First-principles data

With WC, we obtain for NbSiC2 (P6_3mc) a density of states within about 0.2 eV of the Fermi level of 0.431 states/eV per atom. With vdW-DF-C09, we obtain for NbTaCN (P6_3mc) a density of states within about 0.2 eV of the Fermi level of 0.306 states/eV per atom. Calculations on SnBi2PbO6 (P4/mmm) with DFT-r2SCAN yield a density of states within about 0.2 eV of the Fermi level of 0.155 states/eV per atom. Calculations on SnNiAg2 (Fm-3m) (lattice parameters set to Cu2NiSn values) with DFT-r2SCAN yield a density of states within about 0.2 eV of the Fermi level of 0.346 states/eV per atom, a mean Fermi velocity of 9.386 10⁵ m/s and a largest spin moment on one atom of 0.000 μB. With WC, we obtain for Bi2NiAu (P-3m1) a density of states within about 0.2 eV of the Fermi level of 0.483 states/eV per atom and a mean Fermi velocity of 6.033 10⁵ m/s. With RPBE, we obtain for GaKSSe (P3m1) a density of states within about 0.2 eV of the Fermi level of 0.720 states/eV per atom. Calculations on a freestanding sheet of YCl with DFT (LDA) yield a density of states within about 0.2 eV of the Fermi level of 1.549 states/eV per atom. Calculations on Bi3CoPt2Lu3 (Imm2) with DFT-PBEsol yield a density of states within about 0.2 eV of the Fermi level of 0.517 states/eV per atom. Calculations on Ni4PtCoFe2 (Pmm2) with optB88-vdW yield a density of states within about 0.2 eV of the Fermi level of 0.678 states/eV per atom, a spin polarisation near the Fermi level of -52.49 % and a largest spin moment on one atom of 2.892 μB. Calculations on AlMo (R-3m) with PW91 yield a density of states within about 0.2 eV of the Fermi level of 0.666 states/eV per atom and a mean Fermi velocity of 5.624 10⁵ m/s. Calculations on Ta5C2N3 (R-3m) (at 8 GPa) with DFT-r2SCAN yield a density of states within about 0.2 eV of the Fermi level of 0.351 states/eV per atom. Calculations on hexagonal WN (P-6m2) with DFT-r2SCAN yield a density of states within about 0.2 eV of the Fermi level of 0.485 states/eV per atom and a mean Fermi velocity of 7.380 10⁵ m/s.